Calculated properties

Compound; Symmetry; Case; Method; Remark; Surface formation energy [J m-2]
SrPt₂As₂(10-1) surface; P2₁/c; -; r²SCAN+rVV10; -; 0.93
Nb5W3; R-3m; (01-15) surface; r2SCAN meta-GGA; -; 2.84
Ga3Te; R-3m; (11-26) surface; r²SCAN+rVV10; -; 0.43
MoSn₂(0001) surface; P6₂22; -; r²SCAN+rVV10; -; 1.41
La₃AlO(100) surface; Pm-3m; -; r2SCAN meta-GGA; -; 0.89
GaAs₃O₆(110) surface; Cmc2₁; -; r2SCAN meta-GGA; perhaps lowered by a distortion; 0.08
Cs₆Ni₅F₁₆(111) surface; Cmce; -; r2SCAN meta-GGA; -; 0.32
CuNpTe₂(111) surface; P2₁/c; -; r2SCAN meta-GGA; -; 0.41
InGeTe₃(10-17) surface; R-3; -; r²SCAN+rVV10; -; 0.26
NbSbO₅(010) surface; C2/c; -; r2SCAN meta-GGA; -; 0.94
GdTiO3; Pnma; (121) surface; r²SCAN+rVV10; -; 1.60
YMoN2; P-1; (2-21) surface; r2SCAN meta-GGA; -; 1.28
In₅Bi₂Te(20-1) surface; Cm; -; r²SCAN+rVV10; -; 0.47
Sr₃Pd₂P₃(30-32) surface; P-62m; -; r2SCAN meta-GGA; -; 0.85
YCu4Si2; Cmmm; (041) surface; r2SCAN meta-GGA; -; 1.41
YMoN₃(100) surface; Pna2₁; -; r²SCAN+rVV10; -; 1.70
NaTlTe(102) surface; P4/nmm; -; r²SCAN+rVV10; -; 0.34
CCl₂F₂ (CFC-12); Fdd2; (110) face; r²SCAN+rVV10; -; 0.09
Mg₃Ir₂P₂(131) surface; Cmcm; -; r2SCAN meta-GGA; -; 1.20
Sr₄Fe₄O₁₁(111) surface; Cmmm; -; r2SCAN meta-GGA; may be polar; 1.11
Cd₂ZnTe₃(22-1) surface; Cc; -; r²SCAN+rVV10; -; 0.49
Y₃Pt₄Ge₆(20-1) surface; P2₁/m; -; r2SCAN meta-GGA; -; 1.20
MnCoAl₂(001) surface; P4/mmm; -; r2SCAN meta-GGA; -; 1.87
ordered YMg₀.₅Zn₁.₅(0001) surface; P-3m1; -; r2SCAN meta-GGA; -; 1.20